First-principles data

surface reaction SiBr3_ads → SiBr2_ads + Br_ads on single-crystal Mo(321) by harmonic transition-state theory on optB88-vdW//rev-vdW-DF2 (remark: the same calculation in rev-vdW-DF2 missed its lab check on barriers; a reactant or product has no intact minimum; further bonds break past the saddle) -> log10 k_fwd (s⁻¹) at 200 °C 11.9, log10 k_fwd (s⁻¹) at 300 °C 12.0, log10 k_fwd (s⁻¹) at 400 °C 12.1
the reaction CH2C(O)O* → CH2* + CO2* on Ru(0001) by harmonic transition-state theory on optB88-vdW//rev-vdW-DF2 (remark: the same calculation in rev-vdW-DF2 missed its lab check on barriers) -> log10 k_fwd (s⁻¹) at 200 °C 2.2, log10 k_fwd (s⁻¹) at 300 °C 4.3, log10 k_fwd (s⁻¹) at 400 °C 5.8, log10 of the reverse reaction rate per site in s⁻¹ at unit coverages and 300 °C 5.9